First-principles data

K₃Co₂Cl₇ (I4/mmm)
functional: LDA
largest spin moment on one atom: 2.255 μB